First-principles data

1. aminated (001) surface of monoclinic HfO2 with 3.8 bridging NH2 and 3.8 bridging OH groups per nm², surface N atom (bonded to 2 H, and to C of the adsorbate; 2.0 Å above the adsorbate-free surface's top heavy atom) beside reacted CO2 (turned into CH2NO2 (with NH2 from the slab, on Hf)), surface coverage 0.95 nm⁻²: r2SCAN ΔSCF on r2SCAN+rVV10 geometries (remark: its lab check passed, but had no case like this; the surface is metastable, as it has a lower form; other products may be lower) N 1s core ionization energy (relative to the vacuum level of the surface with no adsorbate, calibrated using one experimental peak) 405.14 eV
2. bare β-Si3N4(10-10), surface N atom (bonded to 3 Si; 2.0 Å below the adsorbate-free surface's top heavy atom; N-Si 1.73 to 1.78 Å; one of 2 alike) beside reacted WF6 (split into F4W (on N) and 2 × F (on Si)), coverage 0.76 per nm²: HSE06 ΔSCF on r2SCAN+rVV10 geometries (remark: its lab check passed, but had no case like this; other products may be lower) N 1s core ionization energy (relative to the vacuum level of the surface with no adsorbate, calibrated using one experimental peak) 403.57 eV, N 1s chemical shift referenced to the substrate's own N 1s line -0.02 eV